First-principles data

Within r2SCAN+rVV10, (Bi2O3)0.379(PbO)0.621 glass (remark: a learned potential made the glass; the cells have voids) is found to have a κ_min (Cahill-Pohl, 300 K) of 0.34 W/mK, a high-temperature limit of the Cahill-Pohl minimum thermal conductivity of 0.34 W/mK, a longitudinal speed of sound of 2.18 km/s and a transverse speed of sound of 1.20 km/s.
Within r2SCAN+rVV10, amorphous Ge34Te42Se24 (remark: a learned potential made the glass; its conductivities tend to be high) is found to have a κ_min (Cahill-Pohl, 300 K) of 0.26 W/mK, a high-temperature limit of the Cahill-Pohl minimum thermal conductivity of 0.27 W/mK, a longitudinal speed of sound of 2.29 km/s and a transverse speed of sound of 1.26 km/s.
Ga17As50Se33 glass (at.%) was studied in r2SCAN+rVV10 (remark: a learned potential made the glass; its conductivities tend to be high), where its κ_min (Cahill-Pohl, 300 K) equals 0.37 W/mK, its high-temperature limit of the Cahill-Pohl minimum thermal conductivity equals 0.38 W/mK, its longitudinal speed of sound equals 2.87 km/s and its transverse speed of sound equals 1.61 km/s.
Within r2SCAN+rVV10, In11Sn7S82 glass (at.%) (remark: a learned potential made the glass; its conductivities tend to be high) is found to have a κ_min (Cahill-Pohl, 300 K) of 0.38 W/mK, a high-temperature limit of the Cahill-Pohl minimum thermal conductivity of 0.39 W/mK, a longitudinal speed of sound of 2.93 km/s and a transverse speed of sound of 1.59 km/s.
Within r2SCAN+rVV10, amorphous Si89Ca11 oxynitride with 52% N (remark: a learned potential made the glass) is found to have a κ_min (Cahill-Pohl, 300 K) of 1.4 W/mK, a high-temperature limit of the Cahill-Pohl minimum thermal conductivity of 1.8 W/mK, a longitudinal speed of sound of 8.14 km/s and a transverse speed of sound of 4.67 km/s.
Within r2SCAN+rVV10, amorphous Ti53Ga30Si17 oxide (remark: a learned potential made the glass) is found to have a κ_min (Cahill-Pohl, 300 K) of 1.1 W/mK, a high-temperature limit of the Cahill-Pohl minimum thermal conductivity of 1.3 W/mK, a longitudinal speed of sound of 5.93 km/s and a transverse speed of sound of 3.14 km/s.
Within r2SCAN+rVV10, Ge29Si18Se53 glass (at.%) (remark: a learned potential made the glass; its conductivities tend to be high) is found to have a κ_min (Cahill-Pohl, 300 K) of 0.34 W/mK, a high-temperature limit of the Cahill-Pohl minimum thermal conductivity of 0.35 W/mK, a longitudinal speed of sound of 2.71 km/s and a transverse speed of sound of 1.52 km/s.
Within r2SCAN+rVV10, amorphous Zn66W18Mg9Ga7 oxide (remark: a learned potential made the glass) is found to have a κ_min (Cahill-Pohl, 300 K) of 0.83 W/mK, a high-temperature limit of the Cahill-Pohl minimum thermal conductivity of 0.90 W/mK, a longitudinal speed of sound of 4.32 km/s and a transverse speed of sound of 2.23 km/s.
amorphous Hf58Sc23Si14Al5 oxynitride with 50% N was studied in r2SCAN+rVV10 (remark: a learned potential made the glass), where its κ_min (Cahill-Pohl, 300 K) equals 1.0 W/mK, its high-temperature limit of the Cahill-Pohl minimum thermal conductivity equals 1.2 W/mK, its longitudinal speed of sound equals 5.43 km/s and its transverse speed of sound equals 2.83 km/s.
Within r2SCAN+rVV10, Si64N36 glass (at.%, density 2.281 g/cm³) (remark: a learned potential made the glass) is found to have a κ_min (Cahill-Pohl, 300 K) of 1.2 W/mK, a high-temperature limit of the Cahill-Pohl minimum thermal conductivity of 1.5 W/mK, a longitudinal speed of sound of 8.06 km/s and a transverse speed of sound of 4.89 km/s.
amorphous Zn79In13Mg8 oxide was studied in r2SCAN+rVV10 (remark: a learned potential made the glass), where its κ_min (Cahill-Pohl, 300 K) equals 0.96 W/mK, its high-temperature limit of the Cahill-Pohl minimum thermal conductivity equals 1.1 W/mK, its longitudinal speed of sound equals 5.31 km/s and its transverse speed of sound equals 2.55 km/s.
Within r2SCAN+rVV10, (ZnO)0.701(Ga2O3)0.188(Al2O3)0.11 glass (remark: a learned potential made the glass) is found to have a κ_min (Cahill-Pohl, 300 K) of 1.0 W/mK, a high-temperature limit of the Cahill-Pohl minimum thermal conductivity of 1.1 W/mK, a longitudinal speed of sound of 5.33 km/s and a transverse speed of sound of 2.74 km/s.